## orthorhombic W₂Co₃Ag₃ (space group Amm2, #38), under 7.5 GPa
r²SCAN results
electronic density of states near the Fermi level (within about 0.2 eV): 0.936 states/eV per atom

## BeCu2SiSe4 (space group Fmm2)
PBEsol results
remark: doubtful: it relaxed to a cell whose proportions differ from the given one's by over 8%
cell volume per atom: 19.5 Å^3/atom

## cubic Ca₃GeO₅ (space group P4̄3m, #215), under biaxial strain of -1.5% in the (001) plane
LDA results
calculated minimum direct band gap: 2.718 eV

## monoclinic Zr₂SOH₂Br₂ (space group Pm, #6), +2.4% [100]/[010] shear strain
HSE06+D3 results
calculated bandgap energy: 3.31 eV